We ran TASK on a Se vacancy near the interface of amorphous HfO2 on monolayer WSe2 (1.6 Å into the monolayer WSe2 from interface 1) (remark: one site in one model; the same calculation in HSE06 missed its lab check) and found that its transition level above valence band of monolayer WSe2 (0/-1) is 1.14 eV.